When TiAl (P-6m2) (+2% biaxial strain in the (0001) plane, other dimensions held) is calculated with LAK, the mean density of states in a window of roughly ±0.2 eV centred on E$_{F}$ is 1.144 states/eV per atom, the average electron speed at the Fermi level is 3.182 10⁵ m/s, the strain energy is 11.08 meV atom⁻¹ and the mean in-plane stress σ$_{∥}$ (positive = tensile) is 5.125 GPa. When HfNb2CN2 (P-3m1) is calculated with PBE, the mean density of states in a window of roughly ±0.2 eV centred on E$_{F}$ is 0.362 states/eV per atom, the intraband plasma frequency ω$_{p}$ (isotropic average) is 6.954 eV, the unscreened plasma energy in the basal plane is 7.224 eV, the bare c-axis plasma frequency ω$_{p}$,c is 6.382 eV, the directionally averaged resistivity–mean free path product is 7.846 10⁻¹⁶ Ω m² and the ab-plane ρ × λ is 7.349 10⁻¹⁶ Ω m². When NbFeCo$_{3}$Cu$_{3}$ (P-4m2) is calculated with PBE, the mean density of states in a window of roughly ±0.2 eV centred on E$_{F}$ is 0.616 states/eV per atom, the spin polarization ratio near the Fermi energy is -63.69 % and the highest spin magnetic moment among all atomic sites is 2.836 μB. We ran rSCAN on TiNbO$_{4}$ (Cmmm) and found that its mean density of states in a window of roughly ±0.2 eV centred on E$_{F}$ is 0.554 states/eV per atom. We ran PBE on HfW$_{3}$Si$_{3}$Ge (Pm) and found that its mean density of states in a window of roughly ±0.2 eV centred on E$_{F}$ is 0.431 states/eV per atom. When Sr$_{2}$ZrNbO$_{6}$ (P4/mmm) (at 4 GPa) is calculated with r2SCAN, the mean density of states in a window of roughly ±0.2 eV centred on E$_{F}$ is 0.220 states/eV per atom. We ran LDA on CdCo3O4 (P-4m2) (remark: not the ground state) and found that its mean density of states in a window of roughly ±0.2 eV centred on E$_{F}$ is 1.065 states/eV per atom, its spin polarization ratio near the Fermi energy is -66.28 % and its highest spin magnetic moment among all atomic sites is 2.462 μB. When CrVO$_{4}$ (Cmmm) (-2% uniaxial deformation along [001]) is calculated with PBE, the mean density of states in a window of roughly ±0.2 eV centred on E$_{F}$ is 0.361 states/eV per atom, the spin polarization ratio near the Fermi energy is 93.66 %, the highest spin magnetic moment among all atomic sites is 2.291 μB, the strain energy is 4.670 meV atom⁻¹ and the applied uniaxial stress (σ > 0 for tension) is -7.391 GPa. In the lab, unstrained CrVO4 (Cmcm) shows an ordered moment of 2.1 μB (for Cr, 4.2 K). When LaRu$_{3}$Pb$_{2}$ (P6/mmm) (at 1.5 GPa) is calculated with PBEsol, the mean density of states in a window of roughly ±0.2 eV centred on E$_{F}$ is 1.130 states/eV per atom, the spin polarization ratio near the Fermi energy is -12.61 % and the highest spin magnetic moment among all atomic sites is 0.201 μB. When TaVSe$_{5}$ (I4mm) (at 3 GPa) is calculated with LDA, the mean density of states in a window of roughly ±0.2 eV centred on E$_{F}$ is 0.629 states/eV per atom. We ran PBE+D3(BJ) on Sc$_{2}$CuS$_{3}$Se (P-6m2) (-0.75% uniaxial deformation along [11-20]) and found that its mean density of states in a window of roughly ±0.2 eV centred on E$_{F}$ is 0.324 states/eV per atom, its spin polarization ratio near the Fermi energy is -43.55 %, its highest spin magnetic moment among all atomic sites is 0.149 μB, its strain energy is 0.334 meV atom⁻¹ and its applied uniaxial stress (σ > 0 for tension) is -0.658 GPa. We ran PBE+U on SbFeO$_{3}$ (R3c) (non-spin-polarized) and found that its mean density of states in a window of roughly ±0.2 eV centred on E$_{F}$ is 0.558 states/eV per atom. When NbCrAlC (P-6m2) is calculated with optB88-vdW, the mean density of states in a window of roughly ±0.2 eV centred on E$_{F}$ is 0.696 states/eV per atom. We ran PBEsol on WMoN2 (Imm2) (+0.5% uniaxial strain along [010]) and found that its mean density of states in a window of roughly ±0.2 eV centred on E$_{F}$ is 0.426 states/eV per atom, its strain energy is 0.534 meV atom⁻¹ and its applied uniaxial stress (σ > 0 for tension) is 3.384 GPa. We ran PBEsol on Au$_{3}$InBi (P2/m) (-3% biaxial (001) strain at constant perpendicular cell length) (remark: doubtful: the k-mesh, or the interpolation on it, may be too coarse) and found that its mean density of states in a window of roughly ±0.2 eV centred on E$_{F}$ is 0.312 states/eV per atom. When Ta$_{5}$SbAs$_{3}$ (Cm) (under biaxial strain of -1% in the (001) plane) is calculated with PBEsol, the mean density of states in a window of roughly ±0.2 eV centred on E$_{F}$ is 0.317 states/eV per atom, the strain energy is 3.199 meV atom⁻¹ and the mean in-plane stress σ$_{∥}$ (positive = tensile) is -2.834 GPa.